First-principles data

Crystal; Symmetry; System; Method; Remark; Result
rhombohedral YOF; R-3m; As-for-F substitution (As_F); DFT (r2SCAN); -; "local magnetic moment on the As atom in charge state +1, within its PAW sphere 0.40 μB; local magnetic moment on the As atom in charge state -1, within its PAW sphere 0.37 μB"
alpha-quartz SiO2; P3_221; As in an interstitial position (As_i); DFT (r2SCAN); "the spin is unsure; a lower state may be missing"; "local magnetic moment on the As atom in charge state +2, within its PAW sphere 0.46 μB; local magnetic moment on the As atom in charge state 0, within its PAW sphere 0.40 μB; local magnetic moment on the As atom in charge state -2, within its PAW sphere 0.42 μB"
4H-SiC; P63mc; interstitial As; DFT (r2SCAN); "the spin is unsure; a lower state may be missing; the guest may have taken a host atom's site; this charge state isn't settled"; "local magnetic moment on the As atom in charge state +2, within its PAW sphere 0.00 μB; local magnetic moment on the As atom in charge state 0, within its PAW sphere 0.01 μB"
rutile MgF2; P4_2/mnm; As-for-F substitution (As_F); DFT (r2SCAN); "the spin is unsure; this charge state isn't settled"; "local magnetic moment on the As atom in charge state +3, within its PAW sphere 0.45 μB; local magnetic moment on the As atom in charge state +1, within its PAW sphere 0.43 μB; local magnetic moment on the As atom in charge state 0, within its PAW sphere 0.83 μB; local magnetic moment on the As atom in charge state -1, within its PAW sphere 0.39 μB"